La4AgO7 in C2/m, #12 was studied in PBEsol, where its formation energy equals -3.0 eV per atom.
RuCo5 in P-62m was studied in PBEsol, where its formation energy equals 0.1 eV per atom.
Y2Ag2Al3 in C2/m, #12 was studied in LDA (remark: doubtful: it includes the strain energy of another functional's geometry), where its formation energy equals -0.4 eV per atom.
MgLaCuAsP in Cm, #8 was studied in rev-vdW-DF2 (remark: doubtful: it includes the strain energy of another functional's geometry), where its formation energy equals -0.9 eV per atom.